Calculations on intermetallic IrRuZnGa (space group F-43m) (under biaxial strain of -1% in the (110) plane) with LDA yield a D(E) averaged from about 0.2 eV below to about 0.2 eV above EF of 0.929 states/eV per atom and an average Fermi velocity of 4.359 10⁵ m/s.

Calculations on intermetallic RuIn3 (space group P4_2/mnm) (+0.5% [100] uniaxial strain) with PBEsol yield a calculated smallest direct gap of 0.598 eV.